DFT results

Rh₈Pt, slab cut parallel to the (110) plane, about 11 Å thick ({100} on the underlying cubic axes), with Au for the outermost Rh | optB88-vdW | calculated VBM–CBM gap 0.00 eV